DFT results

Calculations on the gas-phase dissociation Hhfac → CF3C(OH)CC(O)CF3 + H (parent molecule: hexafluoroacetylacetone (enol)) with PBE0-D3(BJ)//ωB97X-D3(BJ) (remark: not checked against measurements) yield an energy required to break the bond at T = 0 K of 4.94 eV.

With CCSD(T)//ωB97X-D3(BJ), we obtain for the gas-phase dissociation SeEtF → SeF + C2H5 (remark: not checked against measurements) an energy required to break the bond at T = 0 K of 2.70 eV.

With B2GP-PLYP-D3(BJ)//ωB97X-D3(BJ), we obtain for the gas-phase dissociation SiMe(NC4H8) → Si(NC4H8) + CH3 (ligand: pyrrolidino) (remark: not checked against measurements) an energy required to break the bond at T = 0 K of 3.00 eV.

With B2GP-PLYP-D3(BJ)//ωB97X-D3(BJ), we obtain for the gas-phase dissociation MoCpMe(CO)3 → MoMe(CO)3 + Cp (remark: not checked against measurements) an energy required to break the bond at T = 0 K of 4.48 eV.

Calculations on the gas-phase dissociation Mn(CO)4 → Mn(CO)3 + CO with PBE0-D3(BJ)//ωB97X-D3(BJ) (remark: not checked against measurements; a ground state's spin is unsure) yield an energy required to break the bond at T = 0 K of 1.28 eV.

With CCSD(T)//ωB97X-D3(BJ), we obtain for the splitting of a free WF3Cl3 molecule into neutral WF2Cl3 and F fragments (remark: not checked against measurements; some of this molecule's thresholds have a large triples correction) an energy required to break the bond at T = 0 K of 4.06 eV.

Calculations on the gas-phase dissociation RhCp(CO)(CNMe) → RhCp(CNMe) + CO (CNMe: methyl isocyanide) with r2SCAN-D4//ωB97X-D3(BJ) (remark: not checked against measurements; a ground state's spin is unsure) yield an energy required to break the bond at T = 0 K of 2.65 eV.

With PBE0-D3(BJ)//ωB97X-D3(BJ), we obtain for the splitting of a free GeH2(NH3) molecule into neutral GeH(NH3) and H fragments (remark: not checked against measurements) an energy required to break the bond at T = 0 K of 2.90 eV.